DFT results

| compound | method | remark | n (λ = 633 nm) |
|---|---|---|---|
| amorphous Sn46Hf30Zn14In10 oxide | r²SCAN with HSE06's shift | a learned potential made the glass | 2.055 |
| amorphous C58Si42 at 2.315 g/cm³ | r²SCAN with HSE06's shift | a learned potential made the glass; this method failed a lab check: refractive index | 2.750 |
| amorphous SnO₂/WO₃/In₂O₃-doped ZnO (14.4 mol% SnO₂, 7.2 mol% WO₃ and 2.6 mol% In₂O₃) | r²SCAN with HSE06's shift | a learned potential made the glass | 2.076 |
| amorphous Si68H18N14 at 2.015 g/cm³ | r²SCAN with HSE06's shift | a learned potential made the glass; this method failed a lab check: refractive index | 3.389 |